Calculated properties

1. amorphous InGaZnO4 (a-InGaZnO4), O atom (bonded to 2 Ga and 2 Zn at 1.93 to 2.13 Å), quenched, defect-free, sample ID 4: LAK on r2SCAN geometries (remark: such values missed their lab check; a learned potential made the glass) ¹⁷O QCC (C_Q) 2.81 MHz